Simulation summary

We ran DFT-r2SCAN on Ba2IrZnO6 (Fm-3m) (at 6 GPa) (remark: not the ground state) and found that its largest spin moment on one atom is 1.299 μB.
We ran DFT-PBEsol on Sr2K2NiO2Se2 (I4/mmm) (remark: doubtful) and found that its largest spin moment on one atom is 0.972 μB.